Simulation summary

Crystal  Symmetry  Case  Method  Volume [Å³/atom]
yttrium gallium nitride YGa4N5  Pmn2_1  -  r2SCAN  12
Ag2HfGeO5  Pnma  -  r2SCAN  13
bismuth cadmium hafnium sulfide Bi2CdHfS6  Pbcn  no spin  r2SCAN+rVV10  23
TaW4C5  Amm2  -  r2SCAN  11
Ta3N  P6322  -  r2SCAN  15
Ni2S3  Pmmn  -  r2SCAN+rVV10  18
yttrium platinum titanium telluride YPtTiTe5  P2_1/m  -  r2SCAN+rVV10  28
tantalum nickel carbide Ta2NiC2  I4/mmm  -  r2SCAN  11